Computed values

compound; case; functional; remark; result
the gas-phase protolysis Rh(C2H4)2Cp + HCl → Rh(C2H4)2Cl + CpH; -; ωB97X-D3(BJ); -; "S(products) − S(reactants) at 298 K and 1 bar 33.7 J/(mol K); ΔZPE_rxn 6.6 kJ mol⁻¹"
the aqueous half-reaction [IrCl2(H2O)4]²⁺ + e⁻ ⇌ [IrCl2(H2O)4]⁺; -; ωB97M-V/SMD//B3LYP-D4 with no outer waters and a literature proton hydration energy; "this method missed its lab check; the method's mean absolute error on like measurements is 0.49 V"; standard reduction potential on the SHE scale 2.47 V
methylated amorphous SiO2 (a model of SiOCH), with 2.8 Si-CH3 and 1.4 OH per nm²; "reaction [C2H3O2]* + Ru(dmpd)2 → dmpd* + [C2H3O2]Ru(dmpd) (Ru(dmpd)2 = bis(2,4-dimethylpentadienyl)ruthenium) at a full inhibitor layer of acetic acid (bound by AcOH + OH* → C2H3O2* + H2O; 0.7 per nm²), 1.45 nm² cell"; HSE06-D3(BJ)//r²SCAN+rVV10; "not checked against measurements; one patch of a glass that a learned potential made; the by-product is still bonded; the slab may have a lower form"; energy of the byproduct-bound intermediate relative to the separated reactants 1.18 eV
gallium nitride; Mg_Ga–B_Ga complex, charge -1, C1 symmetry, local vibrational mode: the 2nd highest of 8; HSE06 at r²SCAN's lattice; may lie within the host's longitudinal optical band; harmonic wavenumber ν̃ 773 1/cm
bare Ru(0001) slab; "Cl atom (bonded to 3 Ru of the surface; one of 3 alike) of the adsorbed product of the step TiCl2* → TiCl* + Cl* (earlier: TiCl4 dissociates at its bond to Cl, then the fragment gives Cl to the face), θ = 0.99 nm⁻²"; r²SCAN+rVV10; the product may have lower forms; "minimum Cl–Ru bond distance to the substrate 2.46 angstrom; d_max(Cl–Ru_surf) 2.49 angstrom; Δz above the uppermost heavy atom of the adsorbate-free surface 1.9 angstrom"
phosphorus–oxygen bond rupture in a cluster model of P2O5–SiO2 glass, PO(OH)₂-OPO(OH)₂, on reaction with the HF₂⁻ anion in aqueous media; 1 M etchant, 3 more waters treated explicitly, associative channel; r²SCAN-D4/SMD//B3LYP-D4; this method missed its lab check; "Gibbs energy change ΔG for forming the prereaction complex from the separated reactants at 25 °C -67.9 kJ mol⁻¹; Gibbs free energy of the first transition state (P-F bond formation and H transfer) relative to the separated reactants at 25 °C 23.7 kJ mol⁻¹; relative Gibbs energy of intermediate 1 (adduct, 25 °C, separated reactants = 0) 1.3 kJ mol⁻¹; G(INT2, adduct) − G(separated reactants) at 25 °C -21.1 kJ mol⁻¹; G(TS3) − G(separated reactants) at 25 °C for P–O bond breaking with 3 H transfers -11.6 kJ mol⁻¹; G(product complex) − G(separated reactants) at 25 °C -90.0 kJ mol⁻¹"
CoSi thermal ALD with alternating Co(CH₂CHCH₂)(CO)₃ and Si₂H₆ pulses, Co(CH₂CHCH₂)(CO)₃ first, on CoSi(100) with mixed Co–Si termination; doses: 10 Pa for 2 s then 100 Pa for 10 s, with 5 s purges; a mean-field microkinetic model on r²SCAN+rVV10//rev-vdW-DF2 (worse than guessing on published processes); "this model missed its lab check; growth from the precursor alone may be false; the model has no sink for the precursor's carbon, so any that stays limits growth; the slab's lower magnetic state isn't used; no growth of CoSi, with solid SiC favoured; that may be false, as this functional puts deposition too far uphill"; "net number of Co atoms deposited per unit area per cycle at 300 °C 0.035 atoms/nm²; net number of Si atoms deposited per unit area per cycle at 300 °C 0.071 atoms/nm²"
β-Si₃N₄(0001) slab terminated by 6.0 NH₂ and 6.0 NH per square nanometer of surface; "surface N atom (bonded to 2 Si, and to Si of the adsorbate; 1.3 Å below the adsorbate-free surface's top heavy atom) beside the adsorbed product of the step N-H* + N-SiH(NMe2)2* → (N)2SiH(NMe2)* + HNMe2 (earlier: SiH(NMe2)3 binds at N-H and loses NMe2 as HNMe2), θ = 0.67 nm⁻²"; PBEsol ΔSCF on r²SCAN+rVV10 geometries; "its lab check passed, but had no case like this; the product may have lower forms"; "BE(N 1s) relative to E_vac of the surface prior to adsorption (single-line experimental calibration) 400.91 eV; ΔEB(N 1s) relative to the substrate line 0.36 eV"